First-principles data

r²SCAN+rVV10 gives a surface C atom (bonded to 3 H, and to O of the adsorbate; 1.2 Å below the adsorbate-free surface's top heavy atom) beside reacted H2O2 (split into CH4O (with CH3 from the slab, with no bond to the surface) and OH (on Si)) on α-cristobalite SiO2(101) surface with 2.4 OSi(CH3)3 and 2.4 OH groups per nm² (θ = 0.61 nm⁻²) (remark: one of several forms of this termination; other products may be lower) an interatomic distance between bonded C and H atoms of 1.09 Å and a substrate–adsorbate bond distance d(C–O) of 1.43 Å.
DFT-PBEsol gives the Pt vacancy (V_Pt) in Al2Pt (Fm-3m) (remark: the same calculation in r2SCAN missed its lab check on diffusion in compounds; a lower path may exist) a migration energy of 2.71 eV and a sum of defect formation energy and migration barrier, stoichiometric crystal at 300 °C of 4.30 eV.
RPBE//rev-vdW-DF2 predicts that MoOCl4(a) + AlH3(a) → AlH3Cl(a) + MoOCl3(a) on a Mo(110) surface (remark: the barrier may be far too high, as the path may not begin at the reactant's lowest pose; only an estimate, as no saddle converged) has an E_act vs. separately adsorbed reactants of 0.85 eV.
DFT (r2SCAN) predicts that a Zn atom (bonded to 4 O; 2.81 Å from the defect) at an O vacancy holding two H (charge +2; as one H on metal and a hydroxyl; the missing O was bonded to 2 Ga and 1 Zn; nearest metals Ga at 1.7 Å, Ga at 2.1 Å, Zn at 2.2 Å, Zn at 3.3 Å and Zn at 3.5 Å) in amorphous Ga-Zn oxide (Ga:Zn = 1:1) (remark: such values missed their lab check; a learned potential made the glass) has a zinc-67 quadrupolar coupling C_Q of 31.0 MHz and an EFG tensor asymmetry of 0.48.
r²SCAN+rVV10 predicts that the reaction O-H* + HfCp(NMe2)3 → O-Hf(C5H5)(NMe2)2* + HNMe2 (HfCp(NMe2)3 = (cyclopentadienyl)tris(dimethylamido)hafnium) at a full inhibitor layer of pyrrole (bound by pyrrole + OH* → C4H4N* + H2O; 3.3 per nm²), less one molecule per cell, on amorphous HfO2 with 6.7×10¹⁴ OH/cm² (surface cell area 1.19 nm²) (remark: not checked against measurements; a spectator ligand has slipped on or left its metal; one patch of a glass that a learned potential made) has an adsorbed-product state energy with respect to the isolated reactants of -0.40 eV.
RPBE predicts that Ru (P63/mmc) (tensile loading in the [10-10] direction, uniaxial stress state) has a true stress at 15% elongation of 36.1 GPa, a true stress at 16.2% elongation of 36.2 GPa, a true stress at 17.5% elongation of 36.0 GPa and a true stress at 20% elongation of 34.7 GPa.
DFT (r2SCAN) predicts that an In atom (bonded to 6 O; 3.49 Å from the defect) at an O vacancy holding two H (charge +2; as one H on metal and a hydroxyl; the missing O was bonded to 4 In; nearest metals In at 2.1 Å, In at 2.2 Å, In at 2.7 Å, In at 3.1 Å and In at 3.5 Å) in amorphous In-Zn-O with In:Zn = 2:1 (remark: not checked against measurements; a learned potential made the glass; without the cell's charged background, about 0.2 eV higher per unit of positive charge; with the core hole its sign may differ) has an In 1s XPS binding energy shift (initial-state approximation) referenced to the mean of all In sites in the defect-free film of 0.08 eV and an initial-state ΔBE(In 1s) vs. the same atom without the defect of 0.08 eV.
r²SCAN+rVV10 predicts that an unsupported (11-20) slab of corundum-type α-Al2O3 (space group R-3c) containing 6 cation layers (HF adsorbed on both surfaces at 4 per 36 Å² each, indexed to lattice parameters 4.8, 4.8 and 13.0 Å) (remark: not checked against measurements) has a surface relaxation of the metal-layer spacing d_1,2 compared with the bulk crystal (first layer outermost, mean of both surfaces) of 0.4 %, a surface relaxation of the metal-layer spacing d_2,3 compared with the bulk crystal (first layer outermost, mean of both surfaces) of -0.1 % and a surface relaxation of the metal-layer spacing d_3,4 compared with the bulk crystal (first layer outermost, mean of both surfaces) of 0.0 %.